Ta2RuRh (I4/mmm, tetragonal)
functional: r2SCAN
free-carrier plasma energy without interband screening: 6.83 eV
smallest principal Drude plasma energy ħω_p: 6.36 eV
lowest plasmon energy ħω_pl: 10.16 eV
total solar absorptance of an opaque surface: 39 %
luminous transmittance T_lum for a 10 nm thin film: 16 %
width of the energy range where the principal components of Re ε differ in sign: 0.00 eV